Compound & Symmetry & System & Functional & Remark & Result \\
\hline
Sr2RhNi3Sb4 & P-4m2 & - & HSE06 & - & near-Fermi-level density of states (DOS, window half-width ≈ 0.4 eV) 0.448 states/eV per atom \\
YGa$_2$Sb & P4/mmm & substitutional Sn on the Sb site, site fraction 1/8 & r²SCAN & - & near-Fermi-level density of states (DOS, window half-width ≈ 0.4 eV) 0.356 states/eV per atom \\
TaRuPtPd & Pmmm & neutral Pd antisite on the Pt site, periodic cell with 32 atoms & PBEsol & - & near-Fermi-level density of states (DOS, window half-width ≈ 0.4 eV) 0.581 states/eV per atom \\
Pt$_7$Cu$_4$ & P$\bar{1}$ & - & r2SCAN+SOC & - & near-Fermi-level density of states (DOS, window half-width ≈ 0.4 eV) 0.809 states/eV per atom \\
A15 Ta$_3$Au & Pm$\bar{3}$n & - & optB86b-vdW & - & near-Fermi-level density of states (DOS, window half-width ≈ 0.4 eV) 1.121 states/eV per atom \\
Mg$_2$Pt$_6$B & Fm$\bar{3}$m & neutral B monovacancy, periodic cell with 36 atoms & r²SCAN & - & near-Fermi-level density of states (DOS, window half-width ≈ 0.4 eV) 0.596 states/eV per atom \\
TiRhAs & P31m & - & r2SCAN-L & - & near-Fermi-level density of states (DOS, window half-width ≈ 0.4 eV) 0.729 states/eV per atom \\
Hf$_3$TaS$_4$Se$_4$ & Cm & neutral Se monovacancy (site 1 of 4), periodic cell with 24 atoms & HSE06+D3(BJ) & - & near-Fermi-level density of states (DOS, window half-width ≈ 0.4 eV) 0.264 states/eV per atom \\
C15 NbCr2 & Fd-3m & - & OFR2 & - & near-Fermi-level density of states (DOS, window half-width ≈ 0.4 eV) 1.086 states/eV per atom \\
MnReIr8 & P4/m & - & LAK & - & near-Fermi-level density of states (DOS, window half-width ≈ 0.4 eV) 0.750 states/eV per atom; spin polarization P close to the Fermi level 1.32 %; maximum atom-resolved spin moment 3.740 μB \\
Mg$_2$AlNb$_6$C$_3$ & Cm & - & PBEsol & doubtful: it relaxed to a cell whose proportions differ from the given one's by over 8% & near-Fermi-level density of states (DOS, window half-width ≈ 0.4 eV) 0.466 states/eV per atom; G$_H$ 96.84 GPa; VRH Young's modulus 238.2 GPa; largest normal-mode wavenumber at the simulation cell's Brillouin-zone center 662.2 cm^-1; mixing enthalpy with respect to R3m MgNb$_2$C and R3m AlNb$_2$C 0.902 meV per atom; Voigt-Reuss-Hill Poisson ratio ν$_{VRH}$ 0.230 \\
TiWPt$_2$Si$_4$ & P4/mmm & neutral Ti antisite on the Pt site (next to 2 Pt, 8 Si and 4 W), periodic cell with 32 atoms & PBEsol & - & near-Fermi-level density of states (DOS, window half-width ≈ 0.4 eV) 0.581 states/eV per atom \\